Computed values

With r2SCAN + SOC, we obtain for electrons in Li6AsS5I (space group Cc) an absolute Seebeck coefficient S(T = 900 K) at doping level N = 1e+18 cm⁻³ of -503 μV/K, an absolute Seebeck coefficient S(T = 900 K) at doping level N = 1e+19 cm⁻³ of -307 μV/K and an absolute Seebeck coefficient S(T = 900 K) at doping level N = 1e+20 cm⁻³ of -134 μV/K. Calculations on monoclinic CsSc5S8 (space group No. 12) (temp. 600 K) with r²SCAN yield a frequency ω at which the normalized cumulative κL of 100 nm grains reaches 50% of 94 cm-1 and a frequency ω at which the normalized cumulative κL of 100 nm grains reaches 90% of 233 cm-1. With r²SCAN, we obtain for orthorhombic LiVO2(TeO3) (space group No. 19) (temp. 300 K) a 100 × F_cubic/F_harmonic at classical thermal displacements of 15, a percent 4-phonon contribution to τ⁻¹ of heat-carrying phonons of 13 and a tunnelling contribution as a percentage of thermal conductivity of 33. Calculations on orthorhombic Ru2Si (space group No. 62) with r²SCAN yield a temperature coefficient of resistivity at 300 K of 0.38 % per K, an electrical resistivity at 77 K of 5.2 μΩ cm, a lowest 8 nm nanowire resistivity among the three axes at 300 K of 35 μΩ cm, a current-weighted MFP at 300 K of 3.6 nm, a Drude relaxation time at 300 K of 9.5 fs and a κel at 300 K from the Wiedemann–Franz relation of 19 W m⁻¹ K⁻¹.